DFT results

Task: estimate the r2SCAN+U result for rhombohedral AlCr7O12 (space group No. 146).
Answer: mass density 5.06 g/cm3 and E_compound − E_competing phases 6 meV/atom

Task: estimate the r2SCAN+rVV10 result for AgAuO2H2 (space group P1).
Answer: volume 11.5 Å^3/atom

Task: estimate the DFT (r2SCAN) result for monoclinic MnAl2VSe5 (space group No. 8).
Answer: modulus of rigidity (G) 16 GPa and modulus of elasticity 41 GPa

Q: What does DFT (r2SCAN) give for tetragonal GdB2C (space group No. 135)?
A: The volume is 11.1 Å^3/atom.

Q: What does DFT (r2SCAN) give for orthorhombic Sm4EuNi3C (space group No. 63) (remark: 4f moments left out; the magnetic order is undecided)?
A: The largest site-resolved magnetic moment is 6.77 μ_B, the magnetic polarization J is 0.46 T, the magnitude of the spin polarization at the Fermi level is 18 % and the energetic preference for ferromagnetism over the lowest-lying alternative ordering is 0.0 meV per magnetic atom.

Task: estimate the DFT (r2SCAN) result for a (210) slab of orthorhombic WNiB (space group No. 62) (spin-unpolarized).
Answer: specific surface energy 2.98 J m⁻²

Q: What does DFT (r2SCAN) give for cubic Nb8Fe7CoSb8 (space group No. 216)?
A: The E_f is -0.25 eV per atom.

Q: What does r2SCAN+U give for monoclinic LiMnVF7 (space group No. 9)?
A: The E_f is -3.04 eV per atom.